First-principles data

Q: What does r²SCAN give for Ba2PtB10 (Pbam)?
A: The net spin moment is 0.00 Bohr magnetons per atom.

Task: estimate the r²SCAN result for Ga4GeSb2Se (I-42m).
Answer: net spin moment 0.00 Bohr magnetons per atom

Task: estimate the r²SCAN result for Ir3CaGe2 (P6/mmm).
Answer: net spin moment 0.00 Bohr magnetons per atom

Q: What does r²SCAN give for Ba2TeF2 (I4/mmm)?
A: The net spin moment is 0.00 Bohr magnetons per atom.

Task: estimate the r²SCAN result for GdNaO2 (I4_1/amd).
Answer: net spin moment 0.00 Bohr magnetons per atom

Task: estimate the r²SCAN result for Ti6In2O (C2/m).
Answer: net spin moment 0.00 Bohr magnetons per atom

Q: What does HSE06 give for Ba2CuTeO6 (I4/mmm)?
A: The net spin moment is 0.00 Bohr magnetons per atom.

Q: What does r²SCAN+rVV10 give for SnHg2Se4 (I-4)?
A: The net spin moment is 0.00 Bohr magnetons per atom.

Task: estimate the r²SCAN+rVV10 result for V2TlTe4 (C2/m) (remark: the magnetic order is undecided).
Answer: net spin moment 0.00 Bohr magnetons per atom

Task: estimate the r²SCAN+U result for Pb3Mn3(TeO6)(PO4)2 (P321) (remark: the magnetic order is undecided).
Answer: net spin moment 0.22 Bohr magnetons per atom

Task: estimate the PBEsol result for GdZnGaGe2 (P3m1).
Answer: net spin moment 1.40 Bohr magnetons per atom

Task: estimate the r²SCAN+U result for MnCuCl3 (C2/c).
Answer: net spin moment 0.00 Bohr magnetons per atom

Q: What does r²SCAN+rVV10 give for LaGaTe2 (R-3m)?
A: The net spin moment is 0.00 Bohr magnetons per atom.

Task: estimate the r²SCAN result for BaNb7O9 (P4/mmm).
Answer: net spin moment 0.00 Bohr magnetons per atom

Task: estimate the HSE06 result for Ag3AsS4 (I-42m).
Answer: net spin moment 0.00 Bohr magnetons per atom

Task: estimate the r²SCAN+U result for V2SiO4 (Fd-3m).
Answer: net spin moment 0.00 Bohr magnetons per atom

Task: estimate the r²SCAN+rVV10 result for CaSbS2I (C2/m).
Answer: net spin moment 0.00 Bohr magnetons per atom

Task: estimate the r²SCAN result for tau7-Al3Fe2Si3.
Answer: net spin moment 0.00 Bohr magnetons per atom

Task: estimate the r²SCAN result for Mn3Ta (Fm-3m).
Answer: net spin moment 0.30 Bohr magnetons per atom

Task: estimate the r²SCAN result for Mn2SiB2 (Cmmm).
Answer: net spin moment 0.00 Bohr magnetons per atom

Q: What does HSE06 give for Cs6OCl4 (R-3c)?
A: The net spin moment is 0.00 Bohr magnetons per atom.

Q: What does r²SCAN+rVV10 give for Cu2HgGeSe2S2 (C2)?
A: The net spin moment is 0.00 Bohr magnetons per atom.

Q: What does r²SCAN give for Sc2S3 (R-3c)?
A: The net spin moment is 0.00 Bohr magnetons per atom.

Task: estimate the r²SCAN result for ThTe (Pm-3m).
Answer: net spin moment 0.00 Bohr magnetons per atom

Task: estimate the r²SCAN result for Rb2TeBr6 (I4/m).
Answer: net spin moment 0.00 Bohr magnetons per atom

Task: estimate the r²SCAN+rVV10 result for Bi4SeS2 (R-3m).
Answer: net spin moment 0.00 Bohr magnetons per atom

Q: What does r²SCAN+rVV10 give for NbInBa2O6 (Fm-3m)?
A: The net spin moment is 0.00 Bohr magnetons per atom.

Task: estimate the r²SCAN+rVV10 result for rocksalt CaPo.
Answer: net spin moment 0.00 Bohr magnetons per atom

Q: What does revTPSS give for ordered Zr0.5Ti1.5C (P-3m1)?
A: The net spin moment is 0.00 Bohr magnetons per atom.

Task: estimate the r²SCAN+rVV10 result for Al4CO4 (Cmc2_1).
Answer: net spin moment 0.00 Bohr magnetons per atom

Q: What does HSE06 give for CaFe2O4-type La2BaO4?
A: The net spin moment is 0.00 Bohr magnetons per atom.

Q: What does r²SCAN give for UCu2As2 (P-3m1)?
A: The net spin moment is 0.00 Bohr magnetons per atom.